First-principles data

Compound, Symmetry, System, experimental value, Theory, Result
TaNb3P4, "Cmmm, no. 65", -, -, DFT (r2SCAN), density of electronic states g(E) within roughly 0.2 eV on either side of the Fermi level 0.701 states/eV per atom
BaSrHf2O6, "P4/mmm, no. 123", at 3 GPa, -, LAK, calculated Eg 4.43 eV
zirconium monobromide, "R-3m, no. 166", +2.4% biaxial strain in the (0001) plane, -, PBE+D3(BJ), Fermi-surface average of vF 1.608 10⁵ m/s; ΔE vs. the undeformed cell 11.56 meV/atom; average in-plane stress (σxx + σyy)/2 (tensile > 0) 3.118 GPa
Ru2Ir2Co, "R3m, no. 160", "+4.5% uniaxial strain along [0001], other dimensions held", -, DFT-PBEsol, mean nearest-neighbour distance 2.650 Å; minimum first-shell coordination distance d_min of Co 2.631 Å; longest Co bond length in the first coordination shell 2.695 Å
As4P3Br3, -, "sheet, -2.4% uniaxial strain along a shortest lattice vector", -, DFT-PBE, cell length a 3.562 Å; b 24.78 Å; mean nearest-neighbour distance 2.503 Å; thickness between the outermost atoms 4.362 Å; minimum first-shell coordination distance d_min of Br 2.653 Å; longest Br bond length in the first coordination shell 2.806 Å
hafnium orthosilicate, "C2, no. 5", -, "HfSiO4 (hafnon, zircon type, I41/amd): density = 7 g/cm³", DFT-PBE, ρ_calc 3.155 g/cm³; mean nearest-neighbour distance 1.716 Å; cell length a 5.876 Å; b 10.18 Å; c-axis lattice parameter 9.524 Å; lattice angle β of the conventional cell 90.00 deg
CdZnO2, "Cmmm, no. 65", -, -, TPSS, calculated Eg (direct) 0.154 eV
V2WCN2, "Pm, no. 6", on the lattice of Ta2WCN2, -, DFT (r2SCAN), density of electronic states g(E) within roughly 0.2 eV on either side of the Fermi level 0.333 states/eV per atom